compound; space group; system; functional; remark; result
HfN; #225; Ru-on-N substitution (RuN); optB86b-vdW on r²SCAN geometries; not checked against measurements; solution energy of Ru relative to bulk Ru and N2 7.47 eV
trimethyl(pyrrolidino)silane adsorbed on bare Cu2O(111); -; coverage 0.81 × 10¹⁴ cm⁻², molecular state; r²SCAN+rVV10; not checked against measurements; adsorption energy E_ads (negative = exothermic) -1.65 eV